With HSEsol, we obtain for the Zr-Rh compound ZrRh<sub>5</sub> (P2/m) an average volume per atom of 14.2 Å^3/atom.
Calculations on the lead tantalum oxide Pb<sub>4</sub>Ta<sub>2</sub>O<sub>9</sub> (P6<sub>3</sub>/m) with PBEsol yield an average volume per atom of 16.0 Å^3/atom.
Calculations on Zn<sub>5</sub>S<sub>3</sub>SeTe (Imm2) with Stillinger-Weber (force field) yield an average volume per atom of 22.3 Å^3/atom.
Calculations on KIBr<sub>2</sub> (R-3m) with LDA yield an average volume per atom of 43.6 Å^3/atom.
Calculations on the Ta-Mo-W compound Ta<sub>10</sub>MoW (C2/m) (-1.5% (001) biaxial strain) with PBEsol yield an average volume per atom of 17.0 Å^3/atom.
With r2SCAN, we obtain for the silver bismuth sulfide Ag<sub>3</sub>BiS<sub>4</sub> (I-42m) an average volume per atom of 24.9 Å^3/atom.
Calculations on the Sr-Mg-Zn compound SrMgZn (P4/nmm) with vdW-DF3-opt2 yield an average volume per atom of 27.3 Å^3/atom.
Calculations on the Zr-Au-Zn compound ZrAuZn (Amm2) with SevenNet-0 (machine-learned potential) yield an average volume per atom of 18.5 Å^3/atom.
Calculations on In<sub>6</sub>NP<sub>4</sub>As (P3m1) with rev-vdW-DF2 yield an average volume per atom of 24.7 Å^3/atom.
With r2SCAN+rVV10, we obtain for the yttrium scandium indium nitride Y<sub>2</sub>Sc<sub>2</sub>InN<sub>5</sub> (Immm) an average volume per atom of 12.9 Å^3/atom.
With PET-OMat-S+D3(BJ) (machine-learned potential), we obtain for InGaTe2 (P3m1) (+2.4% biaxial strain in the (0001) plane) an average volume per atom of 33.4 Å^3/atom.
With optB86b-vdW, we obtain for the Co-Au-In compound CoAuIn<sub>3</sub> (P3m1) (under 9 GPa pressure) an average volume per atom of 18.3 Å^3/atom.
Calculations on MgZnO2 (C2/m) (-3% uniaxial strain along [010]) with MACE-MPA-0+D3(BJ) (machine-learned potential) yield an average volume per atom of 9.5 Å^3/atom.
With HISS, we obtain for ZnFeSb (P4/nmm) (remark: doubtful: a missing or small moment may come from starting with too little spin, or none) an average volume per atom of 16.0 Å^3/atom.
With TM, we obtain for LiInO<sub>2</sub> (lithium indium oxide) (R-3m) an average volume per atom of 10.9 Å^3/atom.
Calculations on the silver cadmium gallium selenide AgCd<sub>2</sub>GaSe<sub>4</sub> (I-42m) with r2SCAN yield an average volume per atom of 26.8 Å^3/atom.